Within SCAN+rVV10, a film, in (100) orientation, of Au$_{2}$YbSi$_{2}$ (~11 Å thick, outermost Au replaced by Pt) (remark: doubtful) is found to have an electronic DOS in a window of about ±0.2 eV centered on the Fermi energy of 0.372 states/eV per atom. Within r2SCAN meta-GGA, Nb$_{2}$TiGe$_{6}$ (C222, orthorhombic) is found to have a lattice constant a of 4.947 Å, a lattice parameter b of 8.593 Å and a lattice constant c of 6.782 Å. PtCo$_{2}$Ti (P4/mmm, tetragonal) was studied in rVV10, where its electronic DOS in a window of about ±0.4 eV centered on the Fermi energy equals 0.983 states/eV per atom. Within r2SCAN+SOC, AgAuMgSr (R3m, rhombohedral) (remark: doubtful: it includes the strain energy of another functional's geometry) is found to have an enthalpy of formation of -0.49 eV atom⁻¹. Within DFT (PBEsol), Fe$_{2}$La$_{3}$N$_{3}$P$_{2}$(100) surface (I4/mmm, tetragonal) (7.5 Å thick) is found to have a surface energy σ of 1.80 J m⁻². Within rev-vdW-DF2, substitutional indium on the palladium site (InPd) (8-fold site) in Pd$_{3}$CaSr$_{2}$Sb$_{4}$ (C222, orthorhombic) (1 of 9 replaced) is found to have an electronic DOS in a window of about ±0.4 eV centered on the Fermi energy of 0.388 states/eV per atom. Zn$_{4}$Ir$_{4}$Y$_{3}$LaCa$_{4}$ (C2, monoclinic) was studied in DFT (PBEsol), where its V/N equals 22.5 Å^3/atom. Al$_{3}$CuNi(11$\bar{2}$0) surface (R3m, rhombohedral) (4.2 Å thick) was studied in DFT-LDA, where its work function equals 4.64 eV. Within HSE06 hybrid DFT, AuAsTe(010) surface (Cm, monoclinic) (8.0 Å thick) is found to have a work function of 4.57 eV. Within DFT (PBEsol), substitutional hafnium on the tantalum site (HfTa) in CrB-type TaB (1 of 14 replaced) is found to have an electronic DOS in a window of about ±0.4 eV centered on the Fermi energy of 0.191 states/eV per atom. Within r2SCAN+rVV10, a neutral manganese vacancy defect (VMn) in GaZn$_{5}$Mn$_{2}$ (Pbam, orthorhombic) (32-atom host supercell, chemical potentials taken from the elemental phases) is found to have a formation energy of 1.17 eV. Within DFT (PBEsol), F substituting for O (2-fold site) in α-NaVO3 (C2/c) (1 in 24) is found to have a total spin magnetic moment of the cell of 1 Bohr magnetons and a largest local magnetic moment (spin contribution) of 0.336 Bohr magnetons. Substitutional arsenic on the selenium site (AsSe) (8-fold site) in CmSe$_{2}$ (P4/nmm, tetragonal) (1 of 16 replaced) was studied in DFT (PBEsol), where its lattice constant a equals 4.038 Å, its lattice constant c equals 8.347 Å, its average distance from the dopant site to its 8 nearest neighbors equals 2.888 Å and its per-atom volume change ΔV/V$_{0}$ equals -0.058 %. Substitutional copper on the magnesium site (CuMg) in Y$_{2}$MgTe$_{4}$ (I4$_{1}$/amd, tetragonal) (1 of 4 replaced) was studied in r2SCAN meta-GGA, where its substitution energy equals 2.63 eV. Pd$_{9}$Fe$_{2}$Mg (P4/mmm, tetragonal) was studied in DFT (PBEsol), where its lattice constant a equals 3.853 Å and its lattice constant c equals 11.54 Å. A neutral strontium vacancy defect (VSr) (site 2 of 2) in CaSr$_{4}$Te$_{5}$ (I4/mmm, tetragonal) (30-site supercell) was studied in DFT (PBEsol) (remark: doubtful: the moment doesn't fit the electron count, so bands are partly filled on this k-mesh), where its theoretical largest energy gap near the Fermi level equals 1.394 eV and its theoretical HOMO-LUMO energy gap ΔE$_{HL}$ equals 0.000 eV.